Calculated properties

C3S2 in Cmce, #64, (112) surface plane by r2SCAN+rVV10 → surface formation energy 0.1 J/m2